formula, space group, case, method, remark, result
Cr₃Ge₀.₅Ir₀.₅, "Pm-3n, no. 223", randomly mixed alloy, DFT-r2SCAN, -, mixing energy -13.4 meV/atom; interaction parameter -0.215 eV per shared site; net spin moment 0.00 μB/atom; density 8.90 g/cm³; volume above Vegard's law 3.9 %
LuBiO3, Pnma, Pb on Bi's site, DFT-HSE06, further charges may be stable, transition level above valence band (+1/-1) 0.91 eV; transition level below conduction band (+1/-1) 3.05 eV
delafossite AgAlO₂, "R-3m, no. 166", O vacancy (V_{O}), r2SCAN with HSE06 band edges, further charges may be stable, emission width at 300 K (hole capture at charge 0) 0.41 eV
TiₓHf₁₋ₓP₂ (x = 0.75), "Pnma, no. 62", randomly mixed alloy, DFT-r2SCAN, -, mean nearest neighbour distances (Ti–P) 2.61 Å; mean nearest neighbour distances (Hf–P) 2.67 Å
As₂CaGa₂(10-11) slab, "R-3m, no. 166", "outermost layer a half layer of Ca, subsurface As, from the bulk band edges", DFT-r2SCAN, -, electron affinity 2.41 eV
FMgSbSr, "P4/nmm, no. 129", F vacancy (V_{F}), r2SCAN with HSE06 band edges, -, transition level above valence band (+1/0) 1.23 eV; transition level below conduction band (+1/0) 0.46 eV
Ta4AlGeC2, P-6m2, "(0001) surface, ending in Ge over Ta", DFT-r2SCAN, -, work function 5.55 eV
α-Si3N4, P31c, interstitial C, DD-RSH-CAM, -, transition level above valence band (+4/+2) 0.76 eV; transition level below conduction band (+4/+2) 6.53 eV; transition level above valence band (+2/+1) 2.20 eV; transition level below conduction band (+2/+1) 5.10 eV; transition level above valence band (+1/0) 2.59 eV; transition level below conduction band (+1/0) 4.71 eV
AlGaN₂V₄(0001) slab, "P-6m2, no. 187", "outermost layer a half layer of Ga, subsurface V", DFT-r2SCAN, -, tensile surface stress averaged over directions 1.3 N/m
GdCoSi, P4/nmm, "(103) surface, ending in Gd0.5Si0.5 (out of GdCoSi) over 0.5 Co (out of GdCoSi), GdCo0.5Si (out of GdCoSi), Gd0.5CoSi0.5 (out of GdCoSi) and GdCoSi", DFT-r2SCAN, -, outer atoms move out from slab middle (Gd) -0.11 Å; outer atoms move out from slab middle (Si) -0.13 Å
YOF, P21/c, F vacancy, r2SCAN with HSE06 band edges, further charges may be stable, emission width at 300 K (hole capture at charge 0) 0.69 eV
spinel MgSc₂Se₄, -, "Li on the Mg site (Li_{Mg}), defect formation energy minimized over growth conditions", r2SCAN with HSE06 band edges, -, formation energy with Fermi level in mid gap 0.05 eV